Computed values

With hybrid DFT (HSE06), we obtain for NaNbOH3 [P-1] a calculated band-gap energy of 0.00 eV.

Calculations on Pt2PdTiSi4 [Pm] with WC yield a calculated band-gap energy of 0.00 eV.